First-principles data

| Formula | Space group | Case | Method | Remark | Result |
|---|---|---|---|---|---|
| Co(0001) (clean surface) | - | surface Co atom (bonded to H and 9 Co; level with the adsorbate-free surface's top heavy atom; one of 2 alike) beside the adsorbed product of the step EtSH → SEt* + H* (EtSH dissociates at a bond to H), coverage 1.19 per nm² | r²SCAN on r²SCAN+rVV10 geometries | the product may have lower forms | net Bader charge of the cobalt atom in the ground state 0.05 e; net Bader charge of the core-ionized cobalt atom, core-hole charge included -0.06 e; local spin moment ms(Co) in the ground state 1.79 Bohr magnetons; local spin moment of Co in the presence of the core hole 0.48 Bohr magnetons |
| tantalum silicide TaSi2 | P6222, #180 | vacancy-mediated cobalt diffusion, on Si's site, paired with a vacancy of Si | DFT (r2SCAN) | - | Bader charge on Co at the saddle point -0.03 e; m_Co at the TS 1.70 Bohr magnetons; defect relaxation volume in the saddle-point configuration -0.8 Å³; minimum Co-Si distance at the transition state 2.52 Å; minimum Co-Ta distance at the transition state 2.52 Å |
| titanium aluminum nitride TiAlN2 | I41/amd, #141 | cobalt at an interstitial site, an ordered alloy | DFT (r2SCAN) | - | Bader charge on Co -0.46 e; magnetic moment on the Co atom 0.0 Bohr magnetons; relaxation volume 17.5 Å³; shortest cobalt-nitrogen distance 1.83 Å; shortest cobalt-aluminum distance 2.07 Å; shortest cobalt-titanium distance 2.25 Å |
| tantalum boride TaB2 | P6/mmm, #191 | vacancy-mediated cobalt diffusion, on Ta's site, paired with a vacancy of Ta | DFT (r2SCAN) | - | Bader charge of Co in the lowest-energy configuration 0.24 e; μ(Co) in the lowest-energy state 0.0 Bohr magnetons; relaxation volume Ω_rel of the lowest-energy state -5.1 Å³; shortest Co-B distance in the lowest-energy state 2.02 Å |
| adsorbate-free CoSi2(111) cut to expose an intact Si-Co-Si sandwich layer | - | surface Co atom (bonded to 7 Si, and to Si of the adsorbate; 0.4 Å below the adsorbate-free surface's top heavy atom) beside reacted SiMe2Cl2 (split into C2H6ClSi (on Co) and Cl (on Co and Si)), coverage 0.91 per nm² | r²SCAN on r²SCAN+rVV10 geometries | other products may be lower | net Bader charge of the cobalt atom in the ground state -1.10 e; net Bader charge of the core-ionized cobalt atom, core-hole charge included -0.80 e |
| one Co atom on free-standing single-layer h-BN with one missing B atom, under 2% biaxial tensile strain | - | where it lands | r²SCAN+rVV10 | - | Bader charge of Co 1.29 e; Hirshfeld magnetic moment of Co 2.83 Bohr magnetons; N↑ − N↓ 4 Bohr magnetons; distance of closest approach between Co and N atoms 1.77 Å |
| RuAl intermetallic | Pm-3m, #221 | vacancy-mediated cobalt diffusion, on Ru's site, paired with a vacancy of Ru | DFT (r2SCAN) | - | Bader charge of Co in the lowest-energy configuration -1.26 e; μ(Co) in the lowest-energy state 0.3 Bohr magnetons; relaxation volume Ω_rel of the lowest-energy state -4.9 Å³; shortest Co-Al distance in the lowest-energy state 2.55 Å; shortest Co-Ru distance in the lowest-energy state 2.96 Å |
| Rh | Fm-3m, #225 | Co substituting for Rh at the unstable stacking fault for 1/6[11-2] slip on (111) | DFT (r2SCAN) | - | Bader charge of Co at the site nearest the fault plane 0.49 e; nearest-neighbor distance of Co on the site nearest the fault plane 2.599 Å; net atomic charge of Co from Bader analysis, far from the fault 0.49 e; dNN(Co) far from the fault 2.666 Å; defect relaxation volume away from the fault, in the bulk-like region -1.9 Å³ |
| niobium nitride NbN | P-6m2, #187 | vacancy-mediated cobalt diffusion, on Nb's site, paired with a vacancy of Nb | DFT (r2SCAN) | - | Bader charge of Co in the lowest-energy configuration 0.77 e; μ(Co) in the lowest-energy state 1.40 Bohr magnetons; relaxation volume Ω_rel of the lowest-energy state -5.4 Å³; shortest Co-N distance in the lowest-energy state 1.87 Å |
| tantalum nitride TaN | P-6m2, #187 | cobalt-on-tantalum substitution | DFT (r2SCAN) | - | Bader charge on Co 0.53 e; magnetic moment on the Co atom 1.58 Bohr magnetons; relaxation volume -2.7 Å³; shortest cobalt-nitrogen distance 2.20 Å; shortest cobalt-tantalum distance 2.72 Å |
| Ru | P63/mmc | Co on Ru's site | DFT (r2SCAN) | - | Bader charge on Co 0.20 e; magnetic moment on the Co atom 1.57 Bohr magnetons; relaxation volume -2.3 Å³; shortest cobalt-ruthenium distance 2.62 Å |
| Co interstitial in a-CaMgSi2O6 | - | charge -1, mean over cells' lowest sites | DFT (r2SCAN) | a learned potential made the glass | Bader charge of Co 0.39 e; N↑ − N↓ 2 Bohr magnetons |